Formula, System, Theory, Vacuum work function [eV]
SnSiSe4, sheet, LDA, 5.70
ZrSeTe, isolated sheet, PBE, 4.88